Crystal; Symmetry; Case; Method; Remark; Result
Fe3CoAl4; P4/mmm; (104) face; r2SCAN meta-GGA; -; work function 4.59 eV
NaLi4Mg4Zn5BeAl5Te20; P1; -; HSE06 hybrid DFT; -; calculated band gap with spin-orbit coupling 2.55 eV
Na3Cu3P2; R-3m; -; r2SCAN meta-GGA; -; "density 3.65 g/cm³; energy above competing phases -17 meV/atom; cohesive energy 3.12 eV/atom"
NaLi2Sc4W3Mo2Co2; P4/mmm; -; GGA-PBEsol; the magnetic order is undecided; net magnetic moment 0.00 μB per atom
TaVMo2B4; Pm; -; r2SCAN meta-GGA; -; bulk modulus 307 GPa
Li4GaAl3O8; P1; -; r2SCAN meta-GGA; -; volume 10.2 Å³ per atom
Al7IrW12O48; P1; -; r2SCAN meta-GGA; the magnetic order is undecided; net magnetic moment 0.03 μB per atom
TlTaF6; R-3; -; HSE06 hybrid DFT; -; calculated least direct gap 6.31 eV